Computed values

Calculations on Zn on Be's site in wurtzite BeO (space group P63mc) (neutral, averaged over directions) with r²SCAN + T-matrix and Boltzmann transport (remark: this method missed its lab check) yield a kL (300 K, defect conc. 1e17 cm⁻³) of 353 W m⁻¹ K⁻¹, a lattice thermal conductivity κL (300 K, 1e18 defects/cm³) of 347 W m⁻¹ K⁻¹, a κph (T = 300 K, n_def = 1 × 10¹⁹ cm⁻³) of 308 W m⁻¹ K⁻¹, a κph (T = 300 K, N_def = 1 × 10²⁰ cm⁻³) of 171 W m⁻¹ K⁻¹ and a phonon heat conductivity for 1 × 10²¹ defects per cubic centimeter at room temperature of 47.0 W m⁻¹ K⁻¹.

Calculations on Al(CH3CH(CH2)CH3)2I adsorbed on Al-terminated Al3Ti(110) with optB88-vdW//rev-vdW-DF2 (remark: the same calculation in rev-vdW-DF2 missed its lab check on binding energies; some starts fell apart, so it may be short-lived) yield a harmonic free energy of adsorption at 10 Pa and 200 °C of -0.01 eV, a harmonic free energy of adsorption at 10 Pa and 300 °C of 0.29 eV and a harmonic free energy of adsorption at 10 Pa and 400 °C of 0.59 eV.

Calculations on the formation of 2 O* from surface-bound O2 on the (111) facet of Rh with 1.9 Cp rings per nm² already adsorbed (A = 1.57 nm²) with optB88-vdW//rev-vdW-DF2 (remark: the same calculation in rev-vdW-DF2 missed its lab check on clean surfaces' barriers; the clean surface's value is doubtful; the clean surface's cell may differ in width) yield a transition-state destabilization relative to the clean surface, both energies referenced to the gas (positive = less stable) of -0.28 eV.

Calculations on H loss from cyclo[CCCH2CHCHCHCHCH]* to the surface, giving cyclo[CCCH2CCHCHCHCH]* + H*, on Al/Ir-terminated IrAl(110) with harmonic transition-state theory on rev-vdW-DF2 (remark: this method missed its lab check on barriers) yield a log10 of the forward rate coefficient in s⁻¹ at 200 °C of 0.1, a log10 of the forward rate coefficient in s⁻¹ at 300 °C of 2.4, a log10 of the forward rate coefficient in s⁻¹ at 400 °C of 4.0 and a common logarithm of the rate constant of the back reaction in s⁻¹ per site, at 300 °C and unit coverages of 6.8.

Calculations on an O atom (bonded to 2 In and 2 Zn; 3.80 Å from the defect) at an O vacancy holding one H (charge -1; as H on metal; the missing O was bonded to 3 In and 1 Zn; nearest metals Zn at 1.6 Å, In at 2.0 Å, In at 2.3 Å, In at 2.5 Å and Ga at 3.6 Å) in glassy InGaZnO4 with DFT-r2SCAN (remark: not checked against measurements; a learned potential made the glass; metals trap two of the electrons, and in HSE06 such forms are almost never as stable as charge +1; without the cell's charged background, about 0.2 eV higher per unit of positive charge; with the core hole its sign may differ) yield an O 1s binding energy shift in the initial-state approximation, relative to the O mean in the pristine film of 0.56 eV and an initial-state chemical shift of the O 1s XPS binding energy from the same atom's defect-free value of -0.03 eV.

Calculations on interstitial P in zinc-blende GaSb (space group F-43m) with DFT-HSE06 (remark: an unsure finite-size correction; not converged with the cell's size; a lower state may be missing; spin-orbit coupling matters here, and is left out; a charge may not be stable; this method missed its lab check) yield a trap level Et − Ev (+/0) of 0.43 eV, a trap depth Ec − Et (+/0) of 0.45 eV, a trap level Et − Ev (0/−) of 0.50 eV and a trap depth Ec − Et (0/−) of 0.38 eV.

Calculations on NiI2* on Ni(111) with detailed balance with unit sticking on RPBE//rev-vdW-DF2 (remark: the same calculation in rev-vdW-DF2 missed its lab check on binding energies) yield a log10 of the rate constant for desorption in s⁻¹ at 200 °C of -8.6, a log10 of the rate constant for desorption in s⁻¹ at 300 °C of -4.1 and a log10 of the rate constant for desorption in s⁻¹ at 400 °C of -1.0.

Calculations on a Hf atom (bonded to 6 O at 2.10 to 2.52 Å and 1 Hf at 3.81 Å; 1.9 Å from the defect's centre; 1.4 Å into the monoclinic HfO2 from the interface) at an O vacancy (charge -1; spin moment 1 μB; 1.5 Å into the monoclinic HfO2 from the interface) in a stack of (001)-oriented monoclinic HfO2 on amorphous SiO2 with HSE06 ΔSCF (remark: atoms' shifts narrowly missed their lab check; one small model of the interface; the mean of any spin-split line; the frozen core made Hf's shifts 21% too large in test molecules) yield a ΔEB(Hf 4f) relative to the same atom in the defect-free system of -2.25 eV.

With RPBE//rev-vdW-DF2, we obtain for the reaction CHNH* → CNH* + H* on Si/Ti-terminated Ti5Si3(0001) (remark: its magnetic state may differ from rev-vdW-DF2's; the program warned about an electronic state; the barrier may be too low, as DFT didn't follow the whole path) a transition-state energy relative to the adsorbed reactant of 1.11 eV.

With DFT-r2SCAN, we obtain for a Zn atom (neighbours O at 1.89, 1.91 and 1.92 Å; nearest metal Zn at 2.85 Å; 2.32 Å from the defect) at an O vacancy (charge +2; the missing O was bonded to 1 In, 1 Ga and 1 Zn; nearest metals In at 2.2 Å, Zn at 2.3 Å, Ga at 2.8 Å, Zn at 3.1 Å and Zn at 3.4 Å) in a-InGaZnO (In:Ga:Zn = 1:1:4) (remark: such values missed their lab check; a learned potential made the glass) a ⁶⁷Zn quadrupolar coupling constant C_Q of 51.6 MHz and an EFG asymmetry parameter η of 0.12.

Calculations on AlLi2Pd (space group F-43m) with LAK (remark: not checked against measurements) yield a ballistic conductance per unit area across the (001) plane of 0.940 ×10¹⁵ S/m², a ballistic conductance per unit area across the (110) plane of 0.893 ×10¹⁵ S/m², a ballistic conductance per unit area across the (111) plane of 0.912 ×10¹⁵ S/m² and an orientation-averaged ballistic conductance per unit area of 0.914 ×10¹⁵ S/m².

With r²SCAN ΔSCF on r²SCAN+rVV10 geometries, we obtain for a surface Zn atom (bonded to 4 O, and to O of the adsorbate; 1.1 Å below the adsorbate-free surface's top heavy atom) beside reacted acetic acid (split into C2H3O2 (on Zn) and H (on O)) on hydroxylated wurtzite ZnO(0001), with 5.6 bridging OH per nm² (coverage 0.92 per nm²) (remark: the slab has an unscreened polarization field; the slab's own field lowers the top's lines by roughly 0.2 eV against the substrate's; its calibration, in a metal, may not carry over; other products may be lower) a Zn 2p3/2 BE (vs. E_vac of the adsorbate-free surface, one-point calibration to experiment) of 1024.31 eV.

With DFT-r2SCAN, we obtain for (311) cleavage of NTi (space group Fm-3m) (complementary N- and Ti-terminated surfaces, initial interplanar distance 0.64 Å at the cleavage plane) (remark: r2SCAN probably overstates the clean faces' magnetism) a largest site magnetic moment with the two halves pulled rigidly apart by 1.9 Å of 0.37 μB, a largest site magnetic moment with the two halves pulled rigidly apart by 2.6 Å of 0.54 μB, a largest site magnetic moment with the two halves pulled rigidly apart by 3.6 Å of 0.59 μB and a maximum local magnetic moment at large rigid separation of 0.65 μB.

With r²SCAN on r²SCAN+rVV10 geometries, we obtain for the reaction Si-C + NH3 → Si-NH2 + H-C of one molecule with one Si-C bond in H-containing amorphous SiOCN (11 at.% H, simulated as Si40O40N18C10H14) (attack on Si bonded to 1 O and 3 C, cleaving one typical 1.84 Å bond to C that carries 2 H and 2 Si, at 105°, 109° and 114° to that bond) (remark: barely checked against measurements; the glass is a bond-switching model; probably about 0.2 eV too low, to judge by coupled cluster on molecules) an energy of the activated complex relative to the free gas and the bare glass of 2.81 eV.

With PBE0-D3(BJ)/SMD//B3LYP-D4 with 12 explicit outer waters, we obtain for the aqueous half-reaction [PtCl(OH)3(H2O)2] + 2 H⁺ + 2 e⁻ ⇌ [PtCl(OH)(H2O)2] + 2 H2O (remark: the method's mean absolute error on like measurements is 0.19 V) a standard reduction potential vs. SHE of 0.91 V.

With one-shot HSE06 on r²SCAN+rVV10 orbitals and geometries, we obtain for a free-standing (101) film of 3 cation layers cut from tetragonal (P42/nmc) ZrO2 (indexed on a 3.6 × 3.6 × 5.2 Å cell, with 4 H2O taken up on each face per 45 Å² cell) (remark: not checked against measurements; sensitive to the arrangement of H; the k-mesh can miss a band edge) a mean ionization potential (IP) of the top and bottom surfaces of 6.71 eV, an electron affinity E_vac − EC (avg. of both sides) of 0.95 eV and a calculated energy band gap (counting any surface states) of 5.76 eV.

With ωB97M-V//ωB97X-D3(BJ), we obtain for gaseous ReF4 (name: rhenium tetrafluoride) an energy change of the cation on relaxation from the neutral geometry of -1.45 eV.

Calculations on an S atom (in C2H5S; bonded to C, and to 2 In of the surface) of the adsorbed product of the step OH* + EtSH → SEt* + H2O on bixbyite (Ia-3) In2O3 with a hydroxylated (111) face carrying bridging OH at an areal density of 3.4 nm⁻² (areal coverage of 0.56 per square nanometer) with r²SCAN on r²SCAN+rVV10 geometries (remark: the product may have lower forms) yield an atoms-in-molecules (AIM) charge on S in the ground state of -0.55 e, a final-state partial charge on S from Bader analysis, including the charge of the core hole of -0.33 e and a gain in QTAIM electron population of the adsorbate due to the core hole (exaggerates the charge transfer) of 0.40.

With HISS, we obtain for an N DB with two Si back bonds near the Si3N4/(001) Si interface (0.1 Å into the Si from interface 2, total charge 0, reaction: N• + H2 → N-H + H) (remark: one path at one site in one model; the released atom ends up bonded, not free; not checked against measurements) an Ea (forward) of 0.17 eV.

With transition-state theory on HSE06-D3(BJ)//r²SCAN+rVV10, we obtain for the reaction C2H5* + H2 → C2H6 + H* at a full inhibitor layer of iodoethane (bound by EtI + H* → C2H5* + HI; 4.5 per nm²) on amorphous Al2O3 with 7.2 OH/nm² (1.11 nm² surface unit cell, gas-phase pressure of 10 Pa) (remark: r2SCAN+rVV10 missed its lab check on layers' densities and losses; one patch of a glass that a learned potential made; the slab has a lower form; with estimated vibrations) a log10 of the forward rate constant from the adsorbed state (s⁻¹) at 250 °C of -26.5.

With ωB97M-V//ωB97X-D3(BJ), we obtain for the reactant complex of the gas-phase abstraction Ru(C2H5)Cp(CO)2 + NH2 → Ru(C2H4)Cp(CO)2 + NH3 (doublet) (remark: not checked against measurements) a ΔH(298 K) relative to separated reactants of -9.6 kJ mol⁻¹.

Calculations on antipolar o-HfO2 (Pbca) with 6.25% Mn cation substitution compensated by 3.12% vacancies on the O sublattice (σ = 0, single SQS configuration, Hf30Mn2O62) with HSE06 on r²SCAN+rVV10 geometries (remark: not checked against measurements) yield a calculated energy band gap (counting any defect levels) of 3.75 eV.

With HSE06 on r²SCAN geometries, we obtain for an H atom (of a hydroxyl; nearest O at 1.001 and 1.61 Å; its O has Zn at 1.94 Å (which has 4 O), Ga at 2.14 Å (5 O), In at 2.25 Å (4 O)) at interstitial H (charge -1; as a hydroxyl; nearest metals Zn at 2.4 Å, Ga at 2.5 Å, Ga at 2.6 Å, In at 2.8 Å and Ga at 2.8 Å) in a-InGaZnO (In:Ga:Zn = 2:1:2) (remark: such values missed their lab check, which had only other elements; a learned potential made the glass; the structure isn't a minimum in HSE06; it may ionize in a larger cell; metals trap two of the electrons, and in HSE06 such forms are almost never as stable as charge +1; includes a lasting rearrangement of the glass) a ²H quadrupole coupling constant C_Q of 0.187 MHz and an EFG asymmetry parameter η of 0.04.

With r²SCAN+rVV10, we obtain for the etch step (*O)SiF3 + H2O(g) → *OH + SiF3(OH)(g) (H2O breaking the last Si-O back bond; once the site has reacted with 1 HF) on α-quartz SiO2(0001) with 9.7 geminal OH groups per nm² (cell area 1.44 nm²) a length of the newly formed O-H bond in the product of 0.98 Å.